DFT results

isolated slab with 6 metal-atom layers built from bulk ferroelectric Pca21 HfO2 in the (010) orientation, c as the polar axis, 2 O removed from each side per 26 Å² cell, 2 F added for every O removed
functional: LDA on r2SCAN+rVV10 geometries
remark: not checked against measurements; the bare film is only metastable; it may have no barrier to the lower form; only metastable
E(products) − E(reactants) per O replaced by 2 F when the clean slab reacts with HF and liberates H2O: -2.655 eV

isolated slab with 6 metal-atom layers built from bulk ferroelectric Pca21 ZrO2 in the (010) orientation, polar axis along c, 2 O replaced by NH on each surface per 27 Å² cell
functional: r2SCAN+rVV10
remark: not checked against measurements; the bare film is only metastable
ΔE per O → NH substitution vs. the bare slab (NH3 in, H2O out, negative if favorable): 0.921 eV

isolated slab with 8 metal-atom layers built from bulk ferroelectric Pca21 Hf0.5Zr0.5O2 in the (101) orientation, c is the polar axis, cation planes alternate between Hf and Zr, top and bottom surfaces each carry 3 excess O as peroxide per cell (37 Å²)
functional: one-shot HSE06 on r2SCAN+rVV10 orbitals and geometries
remark: not checked against measurements; includes the effect of the field from its faces' net charge; the bare film is only metastable
oxygen adsorption energy E_ads per adatom in the peroxo configuration, with respect to the clean film and O2 (exothermic if negative): 0.437 eV